With r2SCAN+SOC, we obtain for TaNbW2C3 in R3m a DOS within ~0.4 eV of EF of 0.430 states/eV per atom.

With r2SCAN, we obtain for Cs₂La₂Bi₂Se in I4/mmm, no. 139 a DOS within ~0.4 eV of EF of 0.400 states/eV per atom.

With LDA, we obtain for In_{Bi}× (site 2 of 2) in In₁₂SnBi₃ in P4/mmm, no. 123 (32-atom cell) (remark: doubtful) a DOS within ~0.4 eV of EF of 0.455 states/eV per atom.

Calculations on Ga_{V} in spinel Mg₂VO₄ (1 in 4) with PBEsol yield a DOS within ~0.4 eV of EF of 0.277 states/eV per atom, a spin polarization near EF of 92.99 %, a total magnetic moment per cell of 2 Bohr magnetons and a maximum spin magnetic moment on a single atom of 0.625 Bohr magnetons.

Calculations on Br_{Se} in Y₈CuTe₄Se₃ in R-3m, no. 166 (1 in 6) with r2SCAN yield a DOS within ~0.4 eV of EF of 0.452 states/eV per atom.

With r2SCAN+SOC, we obtain for Li_{Zn} (site 5 of 7) in MgHfZn₁₁ in P-1, no. 2 (1 in 22) a DOS within ~0.4 eV of EF of 0.232 states/eV per atom.

Calculations on Mg₄ZnHg₃F₈ in R-3m, no. 166 with HSE06 yield a DOS within ~0.4 eV of EF of 0.077 states/eV per atom.

With r2SCAN+rVV10+SOC, we obtain for a neutral Ti-on-Pd antisite (site 3 of 3) in Ti2Pd3Te8Se2 in P3m1 (45-atom cell) a DOS within ~0.4 eV of EF of 0.535 states/eV per atom.

With r2SCAN+SOC, we obtain for La₂PtSe in P6₃/mmc, no. 194 a DOS within ~0.4 eV of EF of 0.600 states/eV per atom.

With r2SCAN+D3(BJ), we obtain for Nb_{Ta} in Ta₂CSb₂ in R-3m, no. 166 (1 in 14) a DOS within ~0.4 eV of EF of 0.431 states/eV per atom.

With HSEsol, we obtain for Hᵢ× in Zr₃TiN₄ in I4/mmm, no. 139 (32-atom cell) a DOS within ~0.4 eV of EF of 0.314 states/eV per atom.

With LDA, we obtain for Mg₃Zr₂ in R-3m, no. 166 a DOS within ~0.4 eV of EF of 0.766 states/eV per atom.

Calculations on Nᵢ× in La₅Ru₂Zn in Fmmm, no. 69 (32-atom cell) with r2SCAN+D3(BJ) yield a DOS within ~0.4 eV of EF of 0.807 states/eV per atom.

With v2-sregTM, we obtain for CuCr2Te4 in I41/amd a DOS within ~0.4 eV of EF of 0.298 states/eV per atom, a spin polarization near EF of 33.32 % and a maximum spin magnetic moment on a single atom of 3.007 Bohr magnetons. Experiment gives CuCr2Te4 (spinel, Fd-3m) an ordered moment of 1.982 μB (for Cr, 298 K, B site).

With SCAN+rVV10, we obtain for Ca₄Mg₃ in R-3, no. 148 a DOS within ~0.4 eV of EF of 0.843 states/eV per atom.

Calculations on GdPd2SiGe in Cmcm with HISS yield a DOS within ~0.4 eV of EF of 0.342 states/eV per atom, a spin polarization near EF of -5.25 %, a maximum spin magnetic moment on a single atom of 7.117 Bohr magnetons and a mixing enthalpy with respect to I4/mmm GdPd₂Si₂ and I4/mmm GdPd₂Ge₂ of -4.983 meV atom⁻¹.

With PBEsol, we obtain for Ni_{Ga} in Ta₂GaC MAX phase (1 in 8) a DOS within ~0.4 eV of EF of 0.381 states/eV per atom.

With PBEsol, we obtain for a neutral O interstitial in MnPt4Pd3 in I4/mmm (32-atom cell) a DOS within ~0.4 eV of EF of 1.079 states/eV per atom, a spin polarization near EF of 17.16 %, a total magnetic moment per cell of 17.39 Bohr magnetons and a maximum spin magnetic moment on a single atom of 3.710 Bohr magnetons.

With PBEsol, we obtain for Alᵢ× in Hf₄Nb₂Al₃C₃ in C2/c, no. 15 (24-atom cell) a DOS within ~0.4 eV of EF of 0.343 states/eV per atom.

With PBEsol, we obtain for VIr3 in Pm-3m a DOS within ~0.4 eV of EF of 0.674 states/eV per atom.

Calculations on Si_{Bi} in Sr₂In₂Bi₂As in C2/m, no. 12 (1 in 8) with HSE06 yield a DOS within ~0.4 eV of EF of 0.262 states/eV per atom.

With optB88-vdW, we obtain for Ru₄FeAl₃ in P4/mmm, no. 123 a DOS within ~0.4 eV of EF of 0.619 states/eV per atom and a maximum spin magnetic moment on a single atom of 2.277 Bohr magnetons.

Calculations on Gd_{Y} (site 2 of 2) in Y₆As₅S in C2/m, no. 12 (1 in 18) with r2SCAN yield a DOS within ~0.4 eV of EF of 0.168 states/eV per atom, a spin polarization near EF of 0.12 %, a total magnetic moment per cell of 7.053 Bohr magnetons and a maximum spin magnetic moment on a single atom of 7.056 Bohr magnetons.

With SCAN+rVV10, we obtain for Srᵢ× in SrPtAl₆ in P4/mmm, no. 123 (32-atom cell) a DOS within ~0.4 eV of EF of 0.269 states/eV per atom.

Calculations on v_{Pt}× (next to 3 Al, 4 Pt, 3 Sc and 1 Y) in YScPt₄Al₂ in P-6m2, no. 187 (32-atom cell) with r2SCAN yield a DOS within ~0.4 eV of EF of 0.498 states/eV per atom.

Calculations on Sn₂Ge₃ in Cm, no. 8 with r2SCAN+SOC yield a DOS within ~0.4 eV of EF of 0.043 states/eV per atom.

Calculations on Zr_{Y} (next to 1 Sn, 6 Y and 7 Zn) in Y₄Zn₃Sn in R-3m, no. 166 (1 in 16) with PBEsol yield a DOS within ~0.4 eV of EF of 0.683 states/eV per atom.

Calculations on Sc₃AgIn₂ in P4/mmm, no. 123 with PBEsol yield a DOS within ~0.4 eV of EF of 0.846 states/eV per atom.

Calculations on Cuᵢ× in Ca₄Cu₃Zn in Pmm2, no. 25 (32-atom cell) with rev-vdW-DF2 yield a DOS within ~0.4 eV of EF of 0.591 states/eV per atom.

With EV93, we obtain for Hf3NbMo2N6 in R3 a DOS within ~0.4 eV of EF of 0.287 states/eV per atom.

Calculations on Co substituting for Pt (8-fold site) in Pt2AuZn7 in P3m1 (1 in 6) with PBEsol yield a DOS within ~0.4 eV of EF of 0.362 states/eV per atom.

With HSE06, we obtain for Ir_{Sb}× in Y₅Ir₂Sb in Fmmm, no. 69 (32-atom cell) a DOS within ~0.4 eV of EF of 0.669 states/eV per atom.